Calculated properties

Si-I, pair made of substitutional germanium and an oxygen interstitial defect
functional: HSE06 hybrid DFT
remark: shallow levels aren't counted
charge state stable across the entire band gap: 0 e

monoclinic YVOSe₂ in C2/m, (001)-oriented surface, a half layer of V termination above Se
functional: r2SCAN meta-GGA
Δz of surface V (positive away from the slab center): -0.45 Å